First-principles data

1. a-SiO2/1L-MoS2 heterostructure, O atom (bonded to 1 H at 1.38 Å and 1 Si at 1.55 Å with an angle of 134°; 0.0 Å from the defect's centre; 1.5 Å into the amorphous SiO2 from the interface) at an O dangling bond (backed by one Si) (charge -1; 1.5 Å into the amorphous SiO2 from the interface) in a stack: r²SCAN ΔSCF on HSE06+D3(BJ) geometries (remark: atoms' shifts narrowly missed their lab check; one small model of the interface) O 1s core-level shift with respect to the mean binding energy in the interior of a-SiO2 without the defect -4.15 eV
2. (2×2) phase of fcc-site O on Ir(111) at 1/4 ML coverage, O atom (bonded to C; O-C 1.18 Å; one of 2 alike) of intact adsorbed dicobalt hexacarbonyl tert-butylacetylene, coverage 0.98 per nm²: PBEsol ΔSCF on r²SCAN+rVV10 geometries (remark: not checked against measurements; at best metastable, as a reacted form is lower) ΔE_B(O 1s) + Φ(adsorbate-free surface), relative to gaseous Co2(CO)6(HC≡CtBu), O bonded to C -2.62 eV
3. monoclinic zirconium oxide, La–Si defect pair (La_Zr–Si_Zr), charge -1, atom: O with 1 Si at 1.67 Å, 1 Zr at 2.15 Å and 1 La at 2.39 Å, 1.7 Å from the defect: r²SCAN ΔSCF (remark: such values missed their lab check) O 1s core-level shift relative to the same site in the perfect crystal 0.54 eV, ΔE_B(O 1s) relative to the perfect-crystal O site average 0.32 eV, initial-state term of ΔE_B(O 1s) (defective minus perfect crystal, same site) 0.13 eV, final-state contribution to the O 1s core-level shift relative to the same site in the perfect crystal 0.41 eV
4. ZrO2 on Al2O3 (both amorphous), O atom (bonded to 4 Zr at 2.15 to 2.33 Å; 2.3 Å from the defect's centre; 5.9 Å into the amorphous ZrO2 from the interface) at an O vacancy (charge 0; 5.7 Å into the amorphous ZrO2 from the interface) in a stack: HSE06 ΔSCF (remark: atoms' shifts narrowly missed their lab check; one small model of the interface; includes a wider rearrangement of the stack) O 1s core-level shift with respect to the mean binding energy in the interior of a-ZrO2 without the defect 0.49 eV
5. La2O3(0001) (hexagonal phase, clean surface), surface O atom (bonded to 4 La; 1.1 Å below the adsorbate-free surface's top heavy atom) beside reacted SiHCl3 (split into Cl2HSi (on La and O) and Cl (on La)), coverage 0.83 per nm²: HSE06 ΔSCF on r²SCAN+rVV10 geometries (remark: its lab check passed, but had no case like this; the substrate's O line converged slowly; other products may be lower; a little less sure, as it converged slowly) O 1s chemical shift referenced to the substrate's own O 1s line -0.18 eV
6. amorphous indium-zinc oxide (5:1 In:Zn), O atom (neighbours In at 2.09 Å (which has 5 O), In at 2.19 Å (5 O), In at 2.25 Å (6 O)), defect-free, quenched sample 5: r²SCAN ΔSCF (remark: not checked against measurements; a learned potential made the glass) XPS chemical shift ΔE_b of the O 1s level relative to its mean in the defect-free film -0.37 eV
7. amorphous In-Ga oxide (In:Ga = 2:1), O atom (neighbours Ga at 1.86 Å (which has 4 O), In at 2.17 Å (5 O), In at 2.22 Å (7 O), In at 2.41 Å (7 O)), defect-free, quenched sample 4: r²SCAN ΔSCF (remark: not checked against measurements; a learned potential made the glass) XPS chemical shift ΔE_b of the O 1s level relative to its mean in the defect-free film -0.07 eV
8. Al2O3/In0.5Ga0.5As(001) with the substrate ending in a cation plane, O atom (bonded to 3 Al at 1.75 to 1.87 Å; 2.9 Å from the defect's centre; 2.8 Å into the amorphous Al2O3 from the interface) at an O vacancy (charge +2; 0.8 Å into the amorphous Al2O3 from the interface) in a stack: PBEsol ΔSCF on HSE06 geometries (remark: atoms' shifts narrowly missed their lab check; one small model of the interface; the alloy is an ordered stand-in; atoms move off their sites) O 1s core-level shift with respect to the mean binding energy in the interior of a-Al2O3 without the defect 0.95 eV, initial-state part of ΔE_B(O 1s) w.r.t. the mean E_B of interior sites in amorphous Al2O3 with the defect absent 1.12 eV, O 1s CLS, screening part (ref. mean line inside defect-free a-Al2O3) -0.17 eV
9. Hf0.5Zr0.5O2/SiO2/(001) Si heterostructure, O atom (bonded to 1 Si at 1.59 Å and 1 Zr at 1.98 Å with an angle of 170°; 2.4 Å from the defect's centre; 0.1 Å into the amorphous SiO2 from the SiO2/Hf0.5Zr0.5O2 interface nearest the channel's lower face) at interstitial H (charge -1; 1.6 Å into the amorphous Hf0.5Zr0.5O2 from the SiO2/Hf0.5Zr0.5O2 interface nearest the channel's lower face) in a stack: HSE06 ΔSCF (remark: atoms' shifts narrowly missed their lab check; one small model of the interface; includes a wider rearrangement of the stack) defect-induced shift in the O 1s binding energy of the same atom -0.32 eV
10. amorphous indium-gallium oxide (1:1 In:Ga), O atom (neighbours Ga at 1.88 Å (which has 4 O), In at 2.04 Å (4 O), In at 2.18 Å (5 O); 2.31 Å from the defect) at an O vacancy holding one H (charge +1; as H on metal; the missing O was bonded to 3 In and 1 Ga; nearest metals In at 2.0 Å, In at 2.1 Å, Ga at 2.4 Å, In at 2.6 Å and In at 3.8 Å): LAK ΔSCF on r²SCAN geometries (remark: not checked against measurements; a learned potential made the glass; without the cell's charged background, about 0.2 eV higher per unit of positive charge) XPS chemical shift ΔE_b of the O 1s level relative to its mean in the defect-free film 0.27 eV
11. HfO2 on In2O3 (both amorphous), O atom (bonded to 4 In at 2.08 to 2.21 Å; 2.0 Å from the defect's centre; 3.8 Å into the amorphous In2O3 from the interface) at an O vacancy (charge +2; 2.6 Å into the amorphous In2O3 from the interface) in a stack: r²SCAN ΔSCF on HSE06 geometries (remark: atoms' shifts narrowly missed their lab check; one small model of the interface; includes a wider rearrangement of the stack) O 1s core-level shift with respect to the mean binding energy in the interior of a-In2O3 without the defect 0.42 eV
12. HfO2 on In3GaZn2O8 (both amorphous), O atom (bonded to 2 Zn at 1.97 to 2.04 Å, 1 Hf at 2.09 Å and 1 In at 2.17 Å; 2.1 Å from the defect's centre; 1.2 Å into the amorphous In3GaZn2O8 from the interface) at an O vacancy with added NH (charge +6; 0.7 Å into the amorphous In3GaZn2O8 from the interface) in a stack: PBEsol ΔSCF on HSE06 geometries (remark: atoms' shifts narrowly missed their lab check; one small model of the interface; includes a wider rearrangement of the stack; atoms move off their sites; the passivant doesn't stay bonded at the defect; a lower structure may be missing) O 1s core-level shift with respect to the mean binding energy in the interior of a-In3GaZn2O8 without the defect 0.33 eV, initial-state part of ΔE_B(O 1s) w.r.t. the mean E_B of interior sites in amorphous In3GaZn2O8 with the defect absent 0.29 eV, O 1s CLS, screening part (ref. mean line inside defect-free a-In3GaZn2O8) 0.04 eV
13. α-cristobalite SiO2(101) with 2.4 OSiMe3 and 2.4 OH per nm², O atom (in a molecule with no bond to the surface; bonded to P; accepting an H bond from O) of intact adsorbed BuPO3H2, coverage 0.61 per nm²: HSE06 ΔSCF on r²SCAN+rVV10 geometries (remark: not checked against measurements; one of several forms of this termination) core-level O 1s binding-energy shift (relative to O bonded to P in gaseous BuPO3H2) -0.92 eV
14. amorphous Al2O3 on amorphous In3GaZn2O8, O atom (bonded to 1 Al at 1.76 Å and 2 In at 2.06 to 2.09 Å; 2.9 Å from the defect's centre; 2.2 Å into the amorphous In3GaZn2O8 from the interface) at an O vacancy with added S (charge 0; 0.4 Å into the amorphous Al2O3 from the interface) in a stack: PBEsol ΔSCF on HSE06 geometries (remark: atoms' shifts narrowly missed their lab check; one small model of the interface; includes a wider rearrangement of the stack) O 1s core-level shift with respect to the mean binding energy in the interior of a-In3GaZn2O8 without the defect 0.15 eV, initial-state part of ΔE_B(O 1s) w.r.t. the mean E_B of interior sites in amorphous In3GaZn2O8 with the defect absent -0.27 eV, O 1s CLS, screening part (ref. mean line inside defect-free a-In3GaZn2O8) 0.42 eV
15. adsorbate-free Cu (100) facet, O atom (bonded to C, and to Cu of the surface) of intact adsorbed HCOOH, coverage 0.99 per nm²: RPBE ΔSCF on r²SCAN+rVV10 geometries (remark: not checked against measurements) O 1s BE shift (after adding the work function of the surface without adsorbates, reference: O attached to C in HCOOH vapor) -2.15 eV
16. amorphous gallium-zinc oxide (2:1 Ga:Zn), O atom (of a hydroxyl; neighbours Zn at 1.85 Å (which has 4 O), Zn at 1.95 Å (3 O); H at 0.988 Å; 0.99 Å from the defect) at interstitial H (charge -1; as a hydroxyl; nearest metals Zn at 2.3 Å, Ga at 2.4 Å, Ga at 2.5 Å, Zn at 2.6 Å and Ga at 3.3 Å): LAK ΔSCF on r²SCAN geometries (remark: a learned potential made the glass; it may ionize in a larger cell; metals trap two of the electrons; without the cell's charged background, about 0.2 eV higher per unit of positive charge) XPS chemical shift ΔE_b of the O 1s level relative to its mean in the defect-free film -0.02 eV
17. corundum (aluminium oxide), La–H defect pair (La_Al–H_i), charge +1, atom: O with 1 H at 0.99 Å, 3 Al at 1.93 to 2.15 Å and 1 La at 2.59 Å, 1.0 Å from the defect: HSE06 ΔSCF on r²SCAN geometries (remark: such values missed their lab check) E_B(O 1s) − E_B(O 1s, perfect crystal) 2.23 eV
18. clean Si(111)-(2×2) adatom–rest-atom surface, O atom (bonded to H and C, and to Si of the surface) of intact adsorbed EtOH, coverage 0.65 per nm²: PBEsol ΔSCF on r²SCAN+rVV10 geometries (remark: not checked against measurements; the real surface's full reconstruction is left out) ΔE_B(O 1s) relative to O bonded to H and C in gas-phase EtOH 0.65 eV
19. amorphous Ga-Zn oxide (Ga:Zn = 1:1), O atom (of a hydroxyl; neighbours Ga at 1.83 Å (which has 4 O), Ga at 1.92 Å (5 O); H at 1.013 Å; 1.01 Å from the defect) at interstitial H (charge +1; as a hydroxyl; nearest metals Zn at 2.5 Å, Ga at 2.5 Å, Ga at 2.5 Å, Ga at 2.6 Å and Zn at 2.8 Å): r²SCAN ΔSCF (remark: a learned potential made the glass; includes a lasting rearrangement of the glass; without the cell's charged background, about 0.2 eV higher per unit of positive charge) XPS chemical shift ΔE_b of the O 1s level relative to its mean in the defect-free film 1.26 eV
20. hydroxyl-terminated wurtzite ZnO(0001) with bridging OH at a surface density of 5.6 nm⁻², O atom (in C2H5OZn; bonded to C and Zn) of the adsorbed product of the step O-ZnEt* + N2O → O-Zn(OEt)* + N2 (earlier: ZnEt2 binds at O-H and loses Et as C2H6), coverage 0.92 per nm²: r²SCAN ΔSCF on r²SCAN+rVV10 geometries (remark: not checked against measurements; the slab has an unscreened polarization field; the product may have lower forms) O 1s XPS chemical shift referenced to the O atom bonded to N in the free N2O molecule -8.10 eV, O 1s BE shift, initial-state part (reference: O bonded to N in gas-phase N2O) -5.50 eV, final-state term of ΔBE(O 1s) vs. gas-phase N2O (reference O bonded to N) -2.60 eV
21. Si(110) with an overlayer of SiO2, O atom (bonded to 2 Si at 1.64 Å with an angle of 124°; 2.7 Å from the defect's centre; 3.6 Å into the amorphous SiO2 from the interface) at a Si dangling bond (backed by three O) with added OH (charge 0; 4.5 Å into the amorphous SiO2 from the interface) in a stack: r²SCAN ΔSCF on HSE06 geometries (remark: atoms' shifts narrowly missed their lab check; one small model of the interface) O 1s core-level shift with respect to the mean binding energy in the interior of a-SiO2 without the defect 0.13 eV
22. β-Si3N4(10-10) (4.5 NH2/nm², 4.5 NH/nm²), O atom (in C5H7O2, which has no bond to the surface; bonded to C; accepting 3 H bonds from N; one of 2 alike) of reacted acetylacetone (enol) (split into C5H7O2 (with no bond to the surface) and H (on N)), coverage 0.76 per nm²: PBEsol ΔSCF on r²SCAN+rVV10 geometries (remark: not checked against measurements; other products may be lower) O 1s core-electron binding energy (CEBE) shift referenced to O attached to C in an isolated Hacac molecule -2.35 eV
23. Si(001) with an overlayer of Si4O5N2, O atom (bonded to 2 Si at 1.60 to 1.61 Å with an angle of 142°; 3.5 Å from the defect's centre; 4.2 Å into the amorphous Si4O5N2 from the other interface) at an N dangling bond (backed by two Si) with O in place of the N (charge 0; 3.6 Å into the amorphous Si4O5N2 from the interface) in a stack: PBEsol ΔSCF on HSE06 geometries (remark: atoms' shifts narrowly missed their lab check; one small model of the interface) defect-induced shift in the O 1s binding energy of the same atom -0.12 eV, initial-state contribution to the O 1s core-level shift relative to the same atom without the defect -0.17 eV, screening part of the defect-induced O 1s core-level shift (same atom, with vs. without the defect) 0.05 eV
24. amorphous indium-gallium oxide (1:5 In:Ga), O atom (neighbours Ga at 1.88 Å (which has 5 O), Ga at 1.88 Å (5 O), Ga at 1.97 Å (5 O)), defect-free, quenched sample 4: r²SCAN ΔSCF (remark: not checked against measurements; a learned potential made the glass) XPS chemical shift ΔE_b of the O 1s level relative to its mean in the defect-free film -0.22 eV
25. monoclinic gallia, Hf–In defect pair (Hf_Ga–In_Ga), charge +1, on the Ga site with 6 O at 1.94 to 2.07 Å, atom: O with 2 Ga at 1.88 to 2.12 Å, 1 Hf at 2.15 Å and 1 In at 2.19 Å, 2.1 Å from the defect: r²SCAN ΔSCF (remark: such values missed their lab check) O 1s core-level shift relative to the same site in the perfect crystal 0.42 eV, ΔE_B(O 1s) relative to the perfect-crystal O site average 0.52 eV, initial-state term of ΔE_B(O 1s) (defective minus perfect crystal, same site) 0.40 eV, final-state contribution to the O 1s core-level shift relative to the same site in the perfect crystal 0.02 eV
26. amorphous In-Ga-Zn oxide (In:Ga:Zn = 1:3:6), hydroxyl's O at an O vacancy holding two H (charge +2): r²SCAN ΔSCF (remark: a learned potential made the glass; without the cell's charged background, about 0.2 eV higher per unit of positive charge; some sites aren't minima in HSE06; some sites include a lasting rearrangement of the glass) site-averaged O 1s CLS (8 sites, site BE minus mean O BE in the defect-free film) 1.54 eV, E_b(O 1s, lowest of 8 sites) − E_b(O 1s, defect-free film mean) 1.00 eV, O 1s BE shift vs. the defect-free film's O mean (highest of 8 sites) 2.09 eV
27. HfO2/SiO2/(001) Si heterostructure, O atom (bonded to 2 Si at 1.64 to 1.68 Å with an angle of 140°; 5.8 Å from the defect's centre; 0.1 Å into the Si from the Si/SiO2 interface at the channel's upper face) at interstitial H (charge -1; 1.4 Å into the amorphous SiO2 from the Si/SiO2 interface at the channel's upper face) in a stack: PBEsol ΔSCF on HSE06 geometries (remark: atoms' shifts narrowly missed their lab check; one small model of the interface; includes this model's interface dipole) O 1s binding energy shift with respect to the average peak position within the amorphous SiO2 on top of the channel without the defect -1.29 eV, initial-state ΔE_B of O 1s relative to the mean line in amorphous SiO2 on the channel's upper surface without the defect -0.22 eV, final-state ΔE_B of O 1s relative to the mean line in amorphous SiO2 on the channel's upper surface without the defect -1.07 eV
28. 4H-carborundum in No. 186, Si–O defect pair (Si_C–O_i), 4H polytype, charge -2, on the C site with 4 Si at 1.88 to 1.90 Å, atom: O with 4 Si at 1.74 to 2.21 Å, part of the defect: PBEsol ΔSCF on r²SCAN geometries (remark: such values missed their lab check) O 1s core-level shift with respect to O_C in the +2 charge state -5.11 eV
29. m-HfO2(001) on a-SiO2, O atom (bonded to 4 Hf at 2.09 to 2.26 Å; 2.1 Å from the defect's centre; 5.2 Å into the monoclinic HfO2 from the interface) at interstitial H (charge -1; 4.5 Å into the monoclinic HfO2 from the interface) in a stack: r²SCAN ΔSCF on HSE06 geometries (remark: atoms' shifts narrowly missed their lab check; one small model of the interface) defect-induced shift in the O 1s binding energy of the same atom -0.61 eV
30. clean surface of HfO2 in the amorphous phase, O atom (in C2H5O; bonded to C, and to Hf of the surface; accepting an H bond from O) of reacted EtOH (split into C2H5O (on Hf) and H (on O)), coverage 0.84 per nm²: HSE06 ΔSCF on r²SCAN+rVV10 geometries (remark: not checked against measurements; one small patch, and a learned potential made the glass; other products may be lower) ΔE_B(O 1s) relative to O bonded to H and C in gas-phase EtOH -2.40 eV
31. amorphous indium-zinc oxide (2:1 In:Zn), O atom (of a hydroxyl; neighbours In at 2.17 Å (which has 6 O), In at 2.20 Å (6 O); H at 0.972 Å; 0.97 Å from the defect) at interstitial H (charge -1; as a hydroxyl; nearest metals In at 2.4 Å, In at 2.6 Å, Zn at 2.7 Å, Zn at 2.7 Å and In at 2.8 Å): HSE06 ΔSCF on r²SCAN geometries (remark: a learned potential made the glass; it may ionize in a larger cell; metals trap two of the electrons, and in HSE06 such forms are almost never as stable as charge +1; without the cell's charged background, about 0.2 eV higher per unit of positive charge) XPS chemical shift ΔE_b of the O 1s level relative to its mean in the defect-free film 1.25 eV
32. a-InGaZnO (In:Ga:Zn = 4:2:3), O atom (neighbours Ga at 1.91 Å (which has 4 O), Zn at 2.00 Å (3 O), In at 2.13 Å (5 O); 2.35 Å from the defect) at an O vacancy with one H 3.7 Å away (charge -1; as H on metal; the missing O was bonded to 1 In, 1 Ga and 2 Zn; the metals nearest to the vacant site are Zn at 1.6 Å, In at 2.0 Å, In at 2.2 Å, Zn at 2.3 Å and Ga at 3.0 Å): HSE06 ΔSCF on r²SCAN geometries (remark: not checked against measurements; a learned potential made the glass; it may ionize in a larger cell; metals trap two of the electrons, and in HSE06 such forms are almost never as stable as charge +1; without the cell's charged background, about 0.2 eV higher per unit of positive charge) XPS chemical shift ΔE_b of the O 1s level relative to its mean in the defect-free film -0.38 eV